DFT results

DFT-r2SCAN gives Ir₃Ru₄ [R-3m, No. 166] a density of states within about 0.2 eV of the Fermi level of 0.883 states/eV per atom.
DFT-PBEsol predicts that CNbSSc [R3m, No. 160] (under uniaxial strain of -0.8% in the [0001] direction) has a density of states within about 0.2 eV of the Fermi level of 0.302 states/eV per atom, a mean Fermi velocity of 3.328 10⁵ m/s, an energy relative to the unstrained cell of 0.812 meV/atom and a uniaxial stress, positive in tension of -1.877 GPa.
DFT (LDA) gives PrOCl [P4/nmm] (+3% biaxial strain in the (001) plane, other dimensions held) a density of states within about 0.2 eV of the Fermi level of 3.539 states/eV per atom, a spin polarisation near the Fermi level of 100 %, a largest spin moment on one atom of 1.911 μB, an energy relative to the unstrained cell of 19.20 meV/atom and a mean in-plane stress, positive in tension of 5.500 GPa.
r2SCAN+rVV10+SOC predicts that MoNbTe₄ [Cm, No. 8] has a density of states within about 0.2 eV of the Fermi level of 0.537 states/eV per atom.
DFT-PBEsol predicts that Ge₂NiPd [P2₁/m, No. 11] (biaxially strained by +3% in the (010) plane) has a density of states within about 0.2 eV of the Fermi level of 0.356 states/eV per atom, an energy relative to the unstrained cell of 7.294 meV/atom and a mean in-plane stress, positive in tension of 2.406 GPa.
DFT-r2SCAN predicts that ErScAuGa [F-43m] has a density of states within about 0.2 eV of the Fermi level of 1.127 states/eV per atom, a mean Fermi velocity of 2.232 10⁵ m/s, a spin polarisation near the Fermi level of -59.51 % and a largest spin moment on one atom of 2.807 μB.
PW91 gives CoGa₅Hf [P4/mmm, No. 123] ((001) biaxial strain, ε_∥ = +1%, ε_⊥ = 0) a density of states within about 0.2 eV of the Fermi level of 0.393 states/eV per atom.
DFT-PBE gives Ga₂La [P6/mmm, No. 191] (lattice parameters set to SrGa₂ values) a density of states within about 0.2 eV of the Fermi level of 0.577 states/eV per atom and a mean Fermi velocity of 4.736 10⁵ m/s.